DFT results

PBEsol gives Ga2CdZr [P4/mmm] a wavenumber of the lowest-lying optical phonon at the Brillouin zone centre (negative if imaginary) of 112.4 cm-1.
r²SCAN predicts that AlGaBaSe4 [P4/nbm] (+1.5% (001) biaxial strain) has a wavenumber of the lowest-lying optical phonon at the Brillouin zone centre (negative if imaginary) of 35.29 cm-1.
PBEsol predicts that Nb2Pd [Fmmm] has a wavenumber of the lowest-lying optical phonon at the Brillouin zone centre (negative if imaginary) of 87.00 cm-1.
HISS+SOC gives Heusler SnPd2Hf [Fm-3m] a wavenumber of the lowest-lying optical phonon at the Brillouin zone centre (negative if imaginary) of 98.29 cm-1.
r²SCAN predicts that Mo5La [P4/mmm] has a wavenumber of the lowest-lying optical phonon at the Brillouin zone centre (negative if imaginary) of 61.22 cm-1.
HSE06 predicts that HgNa2SiS3Se [Cm] (constrained to the Ag2HgSiS3Se lattice) has a wavenumber of the lowest-lying optical phonon at the Brillouin zone centre (negative if imaginary) of 24.45 cm-1.
PBEsol predicts that LiBa2CuBi2 [P-6m2] has a wavenumber of the lowest-lying optical phonon at the Brillouin zone centre (negative if imaginary) of 53.36 cm-1.
SevenNet-0 (machine-learned potential) gives Cu3Ti [Pm-3m] a wavenumber of the lowest-lying optical phonon at the Brillouin zone centre (negative if imaginary) of 146.7 cm-1.